Co4P6N12O [I-43m]
functional: BEEF-vdW
remark: not the ground state
conduction-band effective mass: 1.86 m₀

CsMnSb [P4/nmm]
functional: SCAN
conduction-band effective mass: 0.28 m₀